With optB88-vdW, we obtain for a Mg-on-Na substitution (Mg(Na)) (site 1 of 2) in MgZn2-type Na2Ba (1-in-24 replacement) a N(E) within ~0.4 eV of E_F of 0.785 states/eV per atom. With MS-B86bl, we obtain for a Hf-on-Mo substitution (Hf(Mo)) in D019 MoCo3 (1-in-6 replacement) a N(E) within ~0.4 eV of E_F of 0.682 states/eV per atom, a spin polarization around the Fermi energy of 4.14 %, a total magnetic moment per cell of 8.109 μ_B and a highest spin magnetic moment among all atomic sites of 0.611 μ_B. Calculations on AgZnGa [P3m1] with r2SCAN meta-GGA yield a N(E) within ~0.4 eV of E_F of 0.318 states/eV per atom. With TASK, we obtain for a vanadium-on-Si substitution in FeSi2 [P4/mmm] (1-in-16 replacement) a N(E) within ~0.4 eV of E_F of 0.469 states/eV per atom. With SCAN+rVV10, we obtain for Pd11In5 [P2/m] a N(E) within ~0.4 eV of E_F of 0.382 states/eV per atom. Calculations on ScHf4N5 [C2/m] with optB86b-vdW yield a N(E) within ~0.4 eV of E_F of 0.268 states/eV per atom. With DFT (PBEsol), we obtain for Co2Ni3Pt5Cu6 [P1] a N(E) within ~0.4 eV of E_F of 1.048 states/eV per atom, a spin polarization around the Fermi energy of -33.45 % and a highest spin magnetic moment among all atomic sites of 1.744 μ_B. With r2SCAN meta-GGA, we obtain for MnCo3Al4 [P4/mmm] (remark: doubtful) a N(E) within ~0.4 eV of E_F of 0.360 states/eV per atom, a spin polarization around the Fermi energy of -16.29 % and a highest spin magnetic moment among all atomic sites of 2.522 μ_B. With r2SCAN+SOC, we obtain for a Zr-on-Hf substitution (Zr(Hf)) in Y2HfN3 [P-3m1] (1-in-4 replacement) a N(E) within ~0.4 eV of E_F of 0.183 states/eV per atom. With DFT (PBEsol), we obtain for a La-on-Ca substitution (La(Ca)) in Ba3CaPd [R-3m] (1-in-7 replacement) (remark: doubtful: two programs disagree under PBEsol) a N(E) within ~0.4 eV of E_F of 1.107 states/eV per atom. Calculations on Hf2Zr2SiC2 [Cmcm] with HSE06 hybrid DFT yield a N(E) within ~0.4 eV of E_F of 0.331 states/eV per atom and an E_mix (ref. Zr4SiC2 and Hf4SiC2, both Cmcm) of 15.83 meV/atom. Calculations on a neutral Ge-on-Cu antisite (site 2 of 3) in La2AgCu4Ge3 [P-4m2] (30-atom cell) with HSE06 hybrid DFT yield a N(E) within ~0.4 eV of E_F of 0.338 states/eV per atom. With r2SCAN meta-GGA, we obtain for AlBiS2 [C2/m] (remark: doubtful) a N(E) within ~0.4 eV of E_F of 0.127 states/eV per atom. Calculations on a F-on-N substitution (F(N)) in δ′-Ti2N (1-in-10 replacement) with DFT (PBEsol) yield a N(E) within ~0.4 eV of E_F of 0.526 states/eV per atom. Calculations on neutral antisite Au on the Ru sublattice (Au(Ru)) in Nb6RuAu [Pm-3] (cell size N_atoms = 32) with BEEF-vdW yield a N(E) within ~0.4 eV of E_F of 0.944 states/eV per atom. Calculations on La4ZrTi3Si4 [I-42m] with vdW-DF2 yield a N(E) within ~0.4 eV of E_F of 1.248 states/eV per atom. Calculations on the neutral O interstitial (O(i)) in HfNiZn11 [P-1] (cell size N_atoms = 26) with r2SCAN meta-GGA yield a N(E) within ~0.4 eV of E_F of 0.283 states/eV per atom. Calculations on Ag substituting for Bi in Sc4ZrNi2Bi [Fmmm] (1 in 4) with r2SCAN+SOC yield a N(E) within ~0.4 eV of E_F of 0.963 states/eV per atom. With HSE06 hybrid DFT, we obtain for a neutral vacancy on the Ti sublattice (v(Ti)) (site 2 of 2) in Ti2VMo5N4 [Pmm2] (cell size N_atoms = 24) a N(E) within ~0.4 eV of E_F of 0.448 states/eV per atom. Calculations on 1T-NbS2 [P-3m1] with HSE06+D3(BJ) yield a N(E) within ~0.4 eV of E_F of 0.391 states/eV per atom. With mBEEF, we obtain for Zr5CSb3 [P6_3/mcm] a N(E) within ~0.4 eV of E_F of 0.529 states/eV per atom. With HSE06 hybrid DFT, we obtain for Bi substituting for Sb in CuSbF6 [Fm-3m] (1 in 4) a N(E) within ~0.4 eV of E_F of 0.112 states/eV per atom, a spin polarization around the Fermi energy of -99.78 %, a total magnetic moment per cell of 2 μ_B and a highest spin magnetic moment among all atomic sites of 0.640 μ_B. Calculations on a Zn-on-Pd substitution (Zn(Pd)) (site 2 of 5) in NbPd12Al3 [P4/mmm] (with 8.33% zinc) with MS1 yield a N(E) within ~0.4 eV of E_F of 0.227 states/eV per atom. With r2SCAN+rVV10, we obtain for an As-on-Si substitution (As(Si)) (site 4 of 4) in Co5Ni3Si4 [Pm] (1-in-8 replacement) a N(E) within ~0.4 eV of E_F of 0.755 states/eV per atom.